First-principles data

The (010) surface of InGaTe3 (Cc) (19.2 Å film) was studied in HSE12s, where its computed E_g (direct) equals 1.650 eV.

rhombohedral CoMn3Si2V2 (#160) was studied in HSE06 (remark: doubtful), where its computed E_g (direct) equals 1.029 eV.